Compound	Symmetry	Theory	Result
CaY	No. 166	r2SCAN+rVV10	density 2.90 g/cm³; energy above competing phases 47 meV/atom; cohesive energy 3.23 eV/atom; states at Fermi level 0.83 per eV per atom
Hf₄TaN₄	No. 87	DFT-PBEsol	density 14.26 g/cm³; energy above competing phases 48 meV/atom; states at Fermi level 0.30 per eV per atom
CaCu₂O₃	No. 59	DFT-r2SCAN	density 4.89 g/cm³; energy above competing phases 36 meV/atom; cohesive energy 4.63 eV/atom
HfVO₄	No. 12	r2SCAN+U	density 6.25 g/cm³; energy above competing phases 48 meV/atom
Eu2VO4	I4/mmm	DFT-r2SCAN	density 7.75 g/cm³; energy above competing phases -29 meV/atom; cohesive energy 6.04 eV/atom; states at Fermi level 1.00 per eV per atom
Os₅Pt	No. 12	DFT-r2SCAN	density 22.32 g/cm³; energy above competing phases 155 meV/atom; cohesive energy 7.56 eV/atom; states at Fermi level 0.77 per eV per atom
Sc₂Sn₃	No. 2	DFT-r2SCAN	density 6.29 g/cm³; energy above competing phases 78 meV/atom; cohesive energy 4.02 eV/atom; states at Fermi level 0.54 per eV per atom
LaAg(CO₃)₂	No. 15	r2SCAN+rVV10	density 4.60 g/cm³; energy above competing phases 31 meV/atom; cohesive energy 5.95 eV/atom
Y2Ir3Si4	Cmce	DFT-r2SCAN	density 9.84 g/cm³; energy above competing phases 115 meV/atom; cohesive energy 6.36 eV/atom; states at Fermi level 0.39 per eV per atom
SrLa₂Ta₂N₆	No. 139	DFT-r2SCAN	density 7.95 g/cm³; energy above competing phases -9 meV/atom; cohesive energy 6.46 eV/atom
Pb₂CdO₂Br₂	No. 12	r2SCAN+rVV10	density 7.46 g/cm³; energy above competing phases -30 meV/atom; cohesive energy 3.58 eV/atom
Sr₇Al₁₂TaO₂₄Se₂	No. 1	DFT-r2SCAN	density 3.46 g/cm³; energy above competing phases 111 meV/atom; cohesive energy 6.07 eV/atom
Lu₂AuZn	No. 225	DFT-r2SCAN	density 11.99 g/cm³; energy above competing phases 8 meV/atom; states at Fermi level 0.55 per eV per atom
LuZr2N3	Immm	DFT-r2SCAN	density 8.90 g/cm³; energy above competing phases 11 meV/atom; cohesive energy 6.98 eV/atom; states at Fermi level 0.25 per eV per atom
BaSrCeBiO6	P-1	DFT-r2SCAN	density 6.78 g/cm³; energy above competing phases 35 meV/atom; cohesive energy 5.40 eV/atom
Ba₂Rh₁₂Sb₇	No. 174	DFT-r2SCAN	density 9.82 g/cm³; energy above competing phases 27 meV/atom; cohesive energy 4.69 eV/atom; states at Fermi level 0.72 per eV per atom
Sr2Cu(BO3)2	P21/c	DFT-r2SCAN	density 4.36 g/cm³; energy above competing phases -4 meV/atom; cohesive energy 5.98 eV/atom
Hg₂BeTe₃	No. 36	SCAN	density 7.43 g/cm³
Al₂SnO₄	No. 40	DFT-r2SCAN	density 3.99 g/cm³; energy above competing phases 82 meV/atom; cohesive energy 5.80 eV/atom
CrSiSe3	R-3	r2SCAN+rVV10	density 4.78 g/cm³; energy above competing phases -26 meV/atom; cohesive energy 4.00 eV/atom
Hf2MoIr	Fm-3m	DFT-r2SCAN	density 15.34 g/cm³; energy above competing phases 12 meV/atom; cohesive energy 7.01 eV/atom; states at Fermi level 0.85 per eV per atom
La₆ZnSb₁₅	No. 44	r2SCAN+rVV10	density 6.88 g/cm³; energy above competing phases -2 meV/atom; cohesive energy 4.01 eV/atom; states at Fermi level 0.27 per eV per atom
ThCo2Ni3	Cmmm	DFT-r2SCAN	density 10.45 g/cm³; energy above competing phases 18 meV/atom; cohesive energy 5.13 eV/atom; states at Fermi level 0.81 per eV per atom
GdPdAl	No. 62	DFT-r2SCAN	density 7.98 g/cm³; energy above competing phases -47 meV/atom; cohesive energy 4.77 eV/atom; states at Fermi level 0.46 per eV per atom